Simulation summary

Zn3Hg2Cd3S8 (#156), at 1.5 GPa / DFT-LDA / cell volume per atom: 22.0 Å³/atom
YTiNb2Ge2 (P4mm) / optB86b-vdW / cell volume per atom: 18.9 Å³/atom